DFT results

With r²SCAN, we obtain for PdNa2As2 (Cmcm, orthorhombic) an energy of formation of -0.53 eV/atom.
With r²SCAN+U, we obtain for CsMoO(P2O7) (P21/c) an energy of formation of -2.40 eV/atom.
Calculations on BaCuFeSe3 (Ama2) with r²SCAN yield an energy of formation of -1.03 eV/atom.
With r²SCAN, we obtain for InPt4Sc2Lu (P4/mmm, tetragonal) an energy of formation of -1.18 eV/atom.
Calculations on (C2H3NCl2)(C3N3Cl3)(Cl2) (P1) with r²SCAN+D4 yield an energy of formation of -0.08 eV/atom.
With GGA-PBE, we obtain for titanium(III) chloride (TiCl3) (R32, rhombohedral) an energy of formation of -1.60 eV/atom. Experimentally, TiCl3 (phase not stated) has a formation enthalpy of -172.3 kcal/mol (298 K, reduction equilibria).
With r²SCAN, we obtain for LuTiO3 (Pnma) an energy of formation of -3.49 eV/atom.
With r²SCAN, we obtain for CoNaS2 (I-42d, tetragonal) an energy of formation of -0.71 eV/atom.